* CoGa4Al in I4/mcm, Sn substituting for Al, 1 in 4: r2SCAN a-axis lattice constant 6.320 angstrom, c 9.497 angstrom, average distance from the dopant site to its 2 nearest neighbors 2.441 angstrom, ΔV/V (per-atom volumes) 3.049 %
* PtBiSe in P2_13, W_Bi center, 1 out of 8: r2SCAN a-axis lattice constant 6.495 angstrom, average distance from the dopant site to its 4 nearest neighbors 2.456 angstrom, ΔV/V (per-atom volumes) -0.458 %
* Sc4Ag2MgCu in Amm2: r2SCAN a-axis lattice constant 4.766 angstrom, cell length b 6.890 angstrom, c 9.684 angstrom, density ρ 5.048 g/cc, average nearest-neighbor distance 2.858 angstrom, average distance from Cu to its 6 nearest neighbors 2.855 angstrom
* ilmenite-type calcium stannate, Sc_Sn center, 25% Sc-doped: r2SCAN a-axis lattice constant 5.512 angstrom, c 15.28 angstrom, average distance from the dopant site to its 6 nearest neighbors 2.125 angstrom, ΔV/V (per-atom volumes) 0.233 %
* selenium monosulfide (SeS) in P2_12_12_1, Sb_Se center (site 2 of 2), 1 out of 16: r2SCAN+D3(BJ) a-axis lattice constant 6.875 angstrom, cell length b 7.346 angstrom, c 8.434 angstrom, average distance from the dopant site to its 2 nearest neighbors 2.452 angstrom, ΔV/V (per-atom volumes) 0.685 %
* In4N3P in P3m1, Cd_In center (site 2 of 4), 1 out of 16: r2SCAN a-axis lattice constant 3.661 angstrom, c 12.27 angstrom, average distance from the dopant site to its 3 nearest neighbors 2.268 angstrom, ΔV/V (per-atom volumes) 0.061 %
* HfTeH2 in R3m: r2SCAN a-axis lattice constant 3.582 angstrom, c 14.94 angstrom
* PdTe2O5 in C2/c, Se_Te center, 1 out of 8: r2SCAN a-axis lattice constant 12.49 angstrom, cell length b 5.493 angstrom, c 7.542 angstrom, average distance from the dopant site to its 3 nearest neighbors 1.717 angstrom, ΔV/V (per-atom volumes) -0.199 %
* PbGeI4 in C2/m: r2SCAN+rVV10 a-axis lattice constant 14.22 angstrom, cell length b 4.364 angstrom, c 7.689 angstrom, angle between the a and c axes of the conventional cell 100.7 °
* La2Co3CuAs4 in P-4m2, Al_As center (site 2 of 3), 5% Al-doped: r2SCAN a-axis lattice constant 4.217 angstrom, c 9.659 angstrom, average distance from the dopant site to its 4 nearest neighbors 2.431 angstrom, ΔV/V (per-atom volumes) -0.084 %
* trinickel boride (Ni3B) in I-4: r2SCAN a-axis lattice constant 8.354 angstrom, c 4.149 angstrom, density ρ 8.575 g/cc, average nearest-neighbor distance 2.068 angstrom, closest atom–atom distance 2.042 angstrom; vs lab value: Ni3B (Pnma): density = 8.17 g/cm³ (298 K)
* Ti2In in Cmcm, Mg_In center, 1 out of 12: r2SCAN a-axis lattice constant 3.129 angstrom, cell length b 14.56 angstrom, c 4.844 angstrom, average distance from the dopant site to its 12 nearest neighbors 2.983 angstrom, ΔV/V (per-atom volumes) 0.010 %
* Ba2GaSn6 in Fm-3m, Ge_Ga center, 1 out of 4: r2SCAN a-axis lattice constant 10.39 angstrom
* HfGeSi2O8 in Immm: HSE06 a-axis lattice constant 5.749 angstrom, cell length b 6.144 angstrom, c 6.352 angstrom
* Ti4AlSb, (110) film, about 10 Å thick (on the ordered crystal's own axes): PBEsol a-axis lattice constant 5.069 angstrom, cell length b 6.167 angstrom, average nearest-neighbor distance 2.713 angstrom, distance between the outermost atomic planes 8.702 angstrom
* copper(II) tantalate (CuTa2O6) in Immm, W_Ta center, 1 out of 8: r2SCAN a-axis lattice constant 7.460 angstrom, cell length b 7.537 angstrom, c 7.551 angstrom, average distance from the dopant site to its 6 nearest neighbors 1.927 angstrom, ΔV/V (per-atom volumes) -0.211 %
* Y2IrIn in P4/mmm, Zn_In center, 1 out of 8: r2SCAN a-axis lattice constant 3.447 angstrom, c 7.787 angstrom, average distance from the dopant site to its 14 nearest neighbors 3.402 angstrom, ΔV/V (per-atom volumes) -1.027 %
* SrCu3O4 in Pm-3n: r2SCAN a-axis lattice constant 5.664 angstrom
* SrMg2SnSi in I4mm, Sb_Sn center, 1 out of 5: r2SCAN a-axis lattice constant 4.616 angstrom, c 11.90 angstrom, average distance from the dopant site to its 5 nearest neighbors 2.895 angstrom, ΔV/V (per-atom volumes) 0.243 %
* CsMnVCl6 in P312: r2SCAN a-axis lattice constant 6.398 angstrom, c 7.866 angstrom
* VW2B2 in P4/mbm, Ga_B center, 1 out of 12: r2SCAN a-axis lattice constant 5.934 angstrom, c 3.164 angstrom, average distance from the dopant site to its nearest neighbor 2.102 angstrom, ΔV/V (per-atom volumes) 3.043 %
* ordered Sn0.5Ge0.5Se2 in P-42c: HSE06 a-axis lattice constant 6.029 angstrom, c 9.855 angstrom, density ρ 4.702 g/cc, average nearest-neighbor distance 2.398 angstrom, closest atom–atom distance 2.366 angstrom
* Mo3NiB3 in Cmcm, Ta_Mo center (15-fold site), 1 out of 18: r2SCAN a-axis lattice constant 3.183 angstrom, cell length b 8.422 angstrom, c 10.74 angstrom, average distance from the dopant site to its 15 nearest neighbors 2.615 angstrom, ΔV/V (per-atom volumes) 0.416 %
* copper molybdate-III, Co_Cu center, 1 out of 4: r2SCAN (remark: not the ground state) a-axis lattice constant 4.681 angstrom, cell length b 4.879 angstrom, c 5.791 angstrom, average distance from the dopant site to its 4 nearest neighbors 2.000 angstrom, ΔV/V (per-atom volumes) -1.682 %